When Sn2AgIrHf2 (R3m) (uniaxial strain ∥ [1-100]: -0.8%) is calculated with PET-OMat-S+D3(BJ) (machine-learned potential), the elastic strain energy is 0.629 meV per atom and the uniaxial normal stress (compression negative) is -1.177 GPa.

When Zn5CdMg2O8 (Cm) (biaxially strained by +1% in the (001) plane, cell otherwise fixed) is calculated with DFT (PBEsol), the electron effective mass is 0.18 m0.

When ordered Hg0.5Zn0.5S (P3m1) is calculated with DFT (LDA), the volume per atom is 21 Å3/atom.

We ran DFT (PBE) on TiSi2O6 (C2) (ε_biax = -1.5% in the (001) plane) (remark: doubtful) and found that its electron effective mass is 5.83 m0.

When Pb2SnS2Te (Imm2) is calculated with AM05 (remark: doubtful: the gap is so narrow that the bands may be crossed or inverted), the computed direct gap E_g,dir is 0.089 eV.

When Fe2VTi (P4/mmm) (ε_biax = +2% in the (001) plane) is calculated with DFT (PBEsol), the computed VBM–CBM gap is 0.0 eV.

We ran DFT (LDA) on InBNSb (R3m) (remark: without LO-TO splitting) and found that its top zone-centre optical mode is 923 cm-1.

We ran GW (G₀W₀@PBE) on LaYO3 (P3m1) (at 20 GPa) and found that its computed VBM–CBM gap is 5.6 eV.

In the lab, unstrained ZrO2 (tetragonal, P42/nmc) shows a = 5.11 Å (face-centred fluorite-type cell) and a density of 6.1 g/cm³. When t-ZrO2 (ε_biax = -2% in the (001) plane) is calculated with DFT (PBE), the a is 3.550 Å, the cell parameter along the c axis is 5.332 Å, the density is 6.089 g/cc, the average nearest-neighbor distance is 2.060 Å, the shortest Zr–neighbor distance in the first coordination shell is 2.060 Å and the maximum distance from Zr to its first-shell neighbors is 2.060 Å.

We ran PBE+D3(BJ) on SnCl4 (P2/c) and found that its density is 3.209 g/cc, its a is 6.327 Å, its cell parameter along the b axis is 7.238 Å, its cell parameter along the c axis is 6.206 Å, its ∠(a, c) of the conventional cell is 108.4 ° and its mean distance d_avg of the 6 nearest atoms from the Sn site is 2.492 Å.

When PbGe3O8 (Cmmm) is calculated with DFT (PBEsol) (remark: doubtful: the gap is so narrow that the bands may be inverted), the hole effective mass (harmonic mean over directions) is 1.447 m0.

We ran DFT (PBEsol) on ReMgSr2O6 (Fm-3m) and found that its density of states within about 0.2 eV of the Fermi energy is 0.425 states/eV per atom, its spin polarisation in the vicinity of the Fermi level is 44.64 % and its highest spin magnetic moment among all atomic sites is 0.487 Bohr magnetons.

When MnCaF4 (I4/mcm) (ε_biax = -2.4% in the (001) plane) is calculated with DFT (r2SCAN), the magnetic moment is 0.8 μ_B/atom.

We ran hybrid DFT (HSE06) on GeHf3O8 (Immm) and found that its computed VBM–CBM gap is 3.9 eV.

We ran PET-OMat-S (machine-learned potential) on Sn2MoTaS8 (Pmm2) (remark: doubtful: it includes the strain energy of another functional's geometry) and found that its heat of formation is -0.4 eV/atom.

When ZrN (P-6m2) is calculated with SCAN, the density of states within about 0.2 eV of the Fermi energy is 0.723 states/eV per atom.